Computed values

| compound | symmetry | system | method | result |
|---|---|---|---|---|
| orthorhombic MoNb₂Hf | Immm, orthorhombic | - | MACE-MPA-0 (machine-learned potential) | average volume per atom 18.3 A^3/atom |
| TaP | I41md | -1% uniaxial strain along [001] | GGA-PBEsol | average volume per atom 15.4 A^3/atom |
| tetragonal YAsSb | P4/nmm, tetragonal | - | GGA-PBEsol | mass density 6.574 g/cm3; average distance from each atom to its closest neighbor 2.876 Å; cell parameter a 4.184 Å; lattice parameter c 8.241 Å; mean distance d_avg of the 9 nearest atoms from the Y site 3.120 Å |
| MnFe5Ga4 | P4/mmm | - | PBEsol+DMFT | maximum long-time d-shell magnetic moment in the paramagnetic phase 2.155 μ_B; largest instantaneous d-shell moment m_inst 2.726 μ_B |
| Pb6S2SeTe3 | Pmmm | -1.5% biaxial strain in the (001) plane | GGA-PBEsol | ΔE vs. the undeformed cell 4.214 meV atom⁻¹; average in-plane stress (σxx + σyy)/2 (tensile > 0) -1.504 GPa |
| tetragonal Zn₃MgSe₄ | P4̄m2, tetragonal | - | SCAN+rVV10 | formation energy from the elements -0.92 eV per atom |
| orthorhombic CBr₂S₄ | Pna2₁, orthorhombic | - | rVV10 | frequency of the lowest Γ-point optical mode (negative values denote imaginary frequencies) 24.24 1/cm |
| trigonal InCu₃AuAg | P3̄m1, trigonal | ordered, space group P3̄m1, 100% unlike pairs | r²SCAN | formation energy from the elements 0.00 eV per atom |
| hexagonal antimony selenoiodide | P6₃mc, hexagonal | - | MACE-MPA-0+D3(BJ) (machine-learned potential) | G_VRH 10.52 GPa; E_VRH 27.34 GPa; elastic constant C11 43.06 GPa; elastic constant C12 20.12 GPa; elastic constant C13 11.33 GPa; elastic constant C33 35.26 GPa |
| Cd5HgS3Te3 | Cm | -0.8% biaxial strain in the (001) plane | HSE | calculated band-gap energy 1.08 eV |
| orthorhombic Sn₄PdSr | Cmcm, orthorhombic | - | PET-OMAD-S (machine-learned potential) | bulk elastic modulus 57 GPa |
| cubic sulfur(IV) oxide | Fm3̄m, cubic | - | r2SCAN+rVV10 | energy difference ΔE with respect to the Aea2 phase 1650 meV atom⁻¹ |